Calculated properties

* Li$_5$CuSi$_3$O$_9$ (P2$_1$, no. 4): r2SCAN shear modulus of elasticity 49 GPa, Young's modulus (Y) 120 GPa
* BaCu2TiS4 (P2221): r2SCAN+rVV10 shear modulus of elasticity 22 GPa, Young's modulus (Y) 58 GPa
* Y2Zr4C3N3 (P21/m): r2SCAN shear modulus of elasticity 159 GPa, Young's modulus (Y) 380 GPa
* Ba$_2$CuHfPO$_3$ (P4/nmm, no. 129): r2SCAN+rVV10 shear modulus of elasticity 64 GPa, Young's modulus (Y) 161 GPa
* GaTiV$_2$N$_2$ (P3m1, no. 156): r2SCAN shear modulus of elasticity 129 GPa, Young's modulus (Y) 312 GPa
* K7Cu5Au24 (Immm): r2SCAN shear modulus of elasticity 28 GPa, Young's modulus (Y) 74 GPa
* Y2Cu5Be2Al3 (Pmmn): r2SCAN shear modulus of elasticity 70 GPa, Young's modulus (Y) 175 GPa
* ZnCr$_2$O$_4$ (zinc chromite) (Fd$\bar{3}$m, no. 227): r2SCAN+U shear modulus of elasticity 79 GPa, Young's modulus (Y) 209 GPa